Within PBEsol+SOC, the (0001) surface of Pd3Cu (P63/mmc) (8.9 Å film) is found to have a density of states within about 0.2 eV of the Fermi level of 1.257 states/eV per atom. Within HISS, the (1 0 0) facet of Y-Au-Ga compound YAu2Ga2 (P4/nmm, tetragonal) (t_film = 8.5 Å) (remark: doubtful: the cells may differ in a second way, such as a distortion that only some of them made, so their differences needn't come from the stated change) is found to have a density of states within about 0.2 eV of the Fermi level of 0.329 states/eV per atom. Within DFT-r2SCAN, the (1 0 1) facet of Hf4AlP (hafnium aluminum phosphide) (P4/mcc, tetragonal) (t_film = 4.1 Å) is found to have a density of states within about 0.2 eV of the Fermi level of 0.870 states/eV per atom. The (1 0 0) facet of Ta-In compound Ta4In (C2/m, monoclinic) (t_film = 6.8 Å) was studied in MVS (remark: doubtful: the cells may differ in a second way, such as a distortion that only some of them made, so their differences needn't come from the stated change), where its density of states within about 0.2 eV of the Fermi level equals 1.152 states/eV per atom. Within DFT-HSE06, a (10-10) slab of SnAs (tin arsenide) (≈10 Å thick, As → Sb substitution at the outermost As sites) is found to have a density of states within about 0.2 eV of the Fermi level of 0.363 states/eV per atom. The (1 1 0) facet of VMnCoSi (vanadium manganese cobalt silicide) (F-43m, cubic) (t_film = 7.9 Å) was studied in optPBE-vdW, where its density of states within about 0.2 eV of the Fermi level equals 0.755 states/eV per atom, its spin polarisation near the Fermi level equals 0.45 % and its largest spin moment on one atom equals 0.161 μB. Within DFT-HSE06, the (0 0 1) facet of Au-Ag compound AuAg4 (I4/mmm, tetragonal) (t_film = 10.3 Å) is found to have a density of states within about 0.2 eV of the Fermi level of 0.224 states/eV per atom. Within DFT-r2SCAN, the (0 0 1) facet of Mn-Fe compound Mn2Fe (C2/c, monoclinic) (t_film = 7.8 Å) is found to have a density of states within about 0.2 eV of the Fermi level of 1.017 states/eV per atom. Within DFT-PBEsol, the W-Cr compound WCr (Imma, orthorhombic) is found to have a density of states within about 0.2 eV of the Fermi level of 0.611 states/eV per atom and a mean Fermi velocity of 5.300 10⁵ m/s. Within HSE12s, the (100) surface of Ti5In (Cmmm) (8.2 Å film) is found to have a density of states within about 0.2 eV of the Fermi level of 0.985 states/eV per atom. The (11-20) surface of Au2SnSb (R3m) (6.2 Å film) was studied in HISS+SOC, where its density of states within about 0.2 eV of the Fermi level equals 0.367 states/eV per atom. Within DFT-PBEsol, the (0 1 0) facet of Rh-Cu compound RhCu5 (C2/m, monoclinic) (t_film = 7.3 Å) is found to have a density of states within about 0.2 eV of the Fermi level of 0.573 states/eV per atom.